{"formula": "Y4HfN5", "sg": "I4, No. 79", "xc": "r²SCAN", "shear modulus G [GPa]": 138, "Young's modulus [GPa]": 330, "Poisson coefficient": 0.20, "calculated density [g/cm^3]": 7.22, "bulk modulus B [GPa]": 180, "universal anisotropy factor AU": 0.01}
{"formula": "SrRh3Zn2", "sg": "P6/mmm, No. 191", "xc": "r²SCAN", "shear modulus G [GPa]": 53.6, "Young's modulus [GPa]": 141, "Poisson coefficient": 0.32, "calculated density [g/cm^3]": 8.39, "bulk modulus B [GPa]": 127, "universal anisotropy factor AU": 0.16}
{"formula": "NbVMo2", "sg": "P4/mmm, No. 123", "xc": "r²SCAN", "shear modulus G [GPa]": 67.9, "Young's modulus [GPa]": 185, "Poisson coefficient": 0.37, "calculated density [g/cm^3]": 8.99, "bulk modulus B [GPa]": 230, "universal anisotropy factor AU": 1.3}
{"formula": "CaSnF6", "sg": "P312, No. 149", "xc": "r²SCAN", "shear modulus G [GPa]": 17.8, "Young's modulus [GPa]": 45.3, "Poisson coefficient": 0.27, "calculated density [g/cm^3]": 3.72, "bulk modulus B [GPa]": 30.1, "universal anisotropy factor AU": 4.6}
{"formula": "Ni4Pt", "sg": "I4/m, No. 87", "xc": "r²SCAN", "shear modulus G [GPa]": 94.5, "Young's modulus [GPa]": 248, "Poisson coefficient": 0.31, "calculated density [g/cm^3]": 12.3, "bulk modulus B [GPa]": 224, "universal anisotropy factor AU": 0.68}
{"formula": "La3Rh", "sg": "Pnma, No. 62", "xc": "r²SCAN", "shear modulus G [GPa]": 14.1, "Young's modulus [GPa]": 37.3, "Poisson coefficient": 0.32, "calculated density [g/cm^3]": 6.81, "bulk modulus B [GPa]": 34.4, "universal anisotropy factor AU": 0.38}
{"formula": "V9Se8", "sg": "P1, No. 1", "xc": "r²SCAN", "shear modulus G [GPa]": 41.1, "Young's modulus [GPa]": 99.8, "Poisson coefficient": 0.22, "calculated density [g/cm^3]": 5.65, "bulk modulus B [GPa]": 58.0, "universal anisotropy factor AU": 0.63}
{"formula": "Ag4ZnIn2", "sg": "C2/m, No. 12", "xc": "r²SCAN", "shear modulus G [GPa]": 23.4, "Young's modulus [GPa]": 63.7, "Poisson coefficient": 0.36, "calculated density [g/cm^3]": 8.97, "bulk modulus B [GPa]": 77.0, "universal anisotropy factor AU": 1.3}
{"formula": "Sc2FeZn3", "sg": "R-3m, No. 166", "xc": "r²SCAN", "shear modulus G [GPa]": 52.0, "Young's modulus [GPa]": 132, "Poisson coefficient": 0.27, "calculated density [g/cm^3]": 5.84, "bulk modulus B [GPa]": 93.7, "universal anisotropy factor AU": 0.13}
{"formula": "Rh2WIn", "sg": "P4/mmm, No. 123", "xc": "r²SCAN", "shear modulus G [GPa]": 107, "Young's modulus [GPa]": 276, "Poisson coefficient": 0.29, "calculated density [g/cm^3]": 13.5, "bulk modulus B [GPa]": 221, "universal anisotropy factor AU": 0.33}
{"formula": "CaMn8S16", "sg": "P-3m1", "xc": "r2SCAN+rVV10", "shear modulus G [GPa]": 28.1, "Young's modulus [GPa]": 69.8, "Poisson coefficient": 0.24, "calculated density [g/cm^3]": 3.42, "bulk modulus B [GPa]": 40.1, "universal anisotropy factor AU": 1.8}
{"formula": "Nb2Cr3Ru", "sg": "P63/mmc, No. 194", "xc": "r²SCAN", "shear modulus G [GPa]": 73.0, "Young's modulus [GPa]": 190, "Poisson coefficient": 0.30, "calculated density [g/cm^3]": 8.44, "bulk modulus B [GPa]": 159, "universal anisotropy factor AU": 0.14}
{"formula": "Y2Rh2Al3", "sg": "C2/m", "xc": "r²SCAN", "shear modulus G [GPa]": 47.7, "Young's modulus [GPa]": 124, "Poisson coefficient": 0.30, "calculated density [g/cm^3]": 5.79, "bulk modulus B [GPa]": 103, "universal anisotropy factor AU": 1.1}
{"formula": "Nd2BiN", "sg": "P4/nmm, No. 129", "xc": "r2SCAN+rVV10", "shear modulus G [GPa]": 26.5, "Young's modulus [GPa]": 70.6, "Poisson coefficient": 0.33, "calculated density [g/cm^3]": 8.21, "bulk modulus B [GPa]": 68.6, "universal anisotropy factor AU": 4.4}
{"formula": "La2GaSn2", "sg": "C2/m", "xc": "r²SCAN", "shear modulus G [GPa]": 33.0, "Young's modulus [GPa]": 82.8, "Poisson coefficient": 0.26, "calculated density [g/cm^3]": 6.61, "bulk modulus B [GPa]": 55.0, "universal anisotropy factor AU": 1.5}
{"formula": "Ba2ScRuO6", "sg": "Fm-3m, No. 225", "xc": "r²SCAN", "shear modulus G [GPa]": 99.2, "Young's modulus [GPa]": 247, "Poisson coefficient": 0.24, "calculated density [g/cm^3]": 6.37, "bulk modulus B [GPa]": 161, "universal anisotropy factor AU": 0.01}
{"formula": "ZrP2O6F2", "sg": "P-3m1, No. 164", "xc": "r2SCAN+rVV10", "shear modulus G [GPa]": 31.7, "Young's modulus [GPa]": 74.2, "Poisson coefficient": 0.17, "calculated density [g/cm^3]": 3.24, "bulk modulus B [GPa]": 16.5, "universal anisotropy factor AU": 7.4}
{"formula": "CaZnBi2", "sg": "I4/mmm, No. 139", "xc": "r2SCAN+rVV10", "shear modulus G [GPa]": 20.0, "Young's modulus [GPa]": 51.7, "Poisson coefficient": 0.29, "calculated density [g/cm^3]": 8.02, "bulk modulus B [GPa]": 38.4, "universal anisotropy factor AU": 1.0}
{"formula": "Fe3Zn5", "sg": "Cmmm, No. 65", "xc": "r²SCAN", "shear modulus G [GPa]": 55.2, "Young's modulus [GPa]": 144, "Poisson coefficient": 0.31, "calculated density [g/cm^3]": 8.01, "bulk modulus B [GPa]": 126, "universal anisotropy factor AU": 2.5}
{"formula": "ErMoO4Cl", "sg": "C2/m", "xc": "r²SCAN", "shear modulus G [GPa]": 21.2, "Young's modulus [GPa]": 58.6, "Poisson coefficient": 0.38, "calculated density [g/cm^3]": 5.11, "bulk modulus B [GPa]": 82.3, "universal anisotropy factor AU": 13}
{"formula": "Ca2VO4", "sg": "I-42d, No. 122", "xc": "r2SCAN+U", "shear modulus G [GPa]": 32.1, "Young's modulus [GPa]": 84.9, "Poisson coefficient": 0.32, "calculated density [g/cm^3]": 3.11, "bulk modulus B [GPa]": 78.9, "universal anisotropy factor AU": 0.26}
{"formula": "Na4CoTeO6", "sg": "P2/c", "xc": "r2SCAN+U", "shear modulus G [GPa]": 51.4, "Young's modulus [GPa]": 127, "Poisson coefficient": 0.24, "calculated density [g/cm^3]": 4.48, "bulk modulus B [GPa]": 80.0, "universal anisotropy factor AU": 0.52}
{"formula": "YSc2In3Te6", "sg": "C2/m, No. 12", "xc": "r2SCAN+rVV10", "shear modulus G [GPa]": 23.4, "Young's modulus [GPa]": 57.4, "Poisson coefficient": 0.23, "calculated density [g/cm^3]": 5.73, "bulk modulus B [GPa]": 35.3, "universal anisotropy factor AU": 1.4}
{"formula": "Y2GeO4(CO3)", "sg": "P-1", "xc": "r²SCAN", "shear modulus G [GPa]": 55.6, "Young's modulus [GPa]": 146, "Poisson coefficient": 0.31, "calculated density [g/cm^3]": 4.74, "bulk modulus B [GPa]": 130, "universal anisotropy factor AU": 0.81}